Calculated properties

[r2SCAN meta-GGA] Ru2CaO5 [Cmc21]: computed band gap E_g = 0.2 eV